Computed values

ZrTiSi4 (P-1), +3% shear strain between [100] and [010]
functional: r2SCAN
average DOS within approximately ±0.4 eV of the Fermi level: 0.290 states/eV per atom
energy relative to the unstrained structure: 4.429 meV/atom
stress in shear: 2.958 GPa

AlMn (P4/mmm), -1.2% biaxial strain in the (001) plane
functional: WC
remark: not the ground state
average DOS within approximately ±0.4 eV of the Fermi level: 1.307 states/eV per atom
largest local magnetic moment (spin contribution): 1.573 μ_B
experiment: unstrained AlMn (τ, P4/mmm): ordered moment 1.94 μB (for Mn)

WV₃O₈ (P2/m)
functional: LDA
average DOS within approximately ±0.4 eV of the Fermi level: 0.564 states/eV per atom
spin polarization near the Fermi level: 41.80 %
largest local magnetic moment (spin contribution): 0.983 μ_B

Ni₃AuSn₂ (P3m1)
functional: HSE06
average DOS within approximately ±0.4 eV of the Fermi level: 0.347 states/eV per atom

NbSn4S6Se4 (P3m1), +2.4% shear strain between [11-20] and [1-100]
functional: rMS-RPBEl
average DOS within approximately ±0.4 eV of the Fermi level: 0.170 states/eV per atom

NbMoCu2Al4 (C2)
functional: BEEF-vdW
average DOS within approximately ±0.4 eV of the Fermi level: 0.631 states/eV per atom

LiFe₂B₂ (I4/mmm)
functional: PBEsol
average DOS within approximately ±0.4 eV of the Fermi level: 0.501 states/eV per atom
highest Gamma-point phonon wavenumber of the calculated cell: 769.4 cm⁻¹
largest local magnetic moment (spin contribution): 1.562 μ_B
magnetocrystalline anisotropy per atom (positive favours an easy axis over an easy plane): 0.088 meV/atom
MAE density (easy axis if positive): 1.512 MJ/m³
orbital moment of the most magnetic element: 0.047 μ_B

Pt₃PdSe₈ (R-3m), +3.6% shear strain between [11-20] and [0001]
functional: r2SCAN-L
average DOS within approximately ±0.4 eV of the Fermi level: 0.151 states/eV per atom

yttrium dodecaboride (YB₁₂) (Fm-3m), on the lattice of UB12
functional: r2SCAN
average DOS within approximately ±0.4 eV of the Fermi level: 0.072 states/eV per atom

Au₆In₅ (C2/m), -3% uniaxial strain along [100]
functional: HSE06
average DOS within approximately ±0.4 eV of the Fermi level: 0.280 states/eV per atom
energy relative to the unstrained structure: 4.533 meV/atom
axial stress under uniaxial loading (tensile positive): -2.402 GPa

Ta8GaP3 (P422)
functional: GAM
average DOS within approximately ±0.4 eV of the Fermi level: 0.528 states/eV per atom

Sr₂AgHgBi₂ (P3m1), +1.5% biaxial strain in the (0001) plane
functional: r2SCAN
average DOS within approximately ±0.4 eV of the Fermi level: 0.241 states/eV per atom
energy relative to the unstrained structure: 3.831 meV/atom
half-trace of the in-plane stress tensor (compression negative): 1.235 GPa